Computed values

Ag2NiCo2Rh in P1 by DFT-HSE06 (remark: doubtful: it includes the strain energy of another functional's geometry) → RhCo3Ag2–RhNi3Ag2 mixing energy (Cm endmembers as reference) -16.25 meV/atom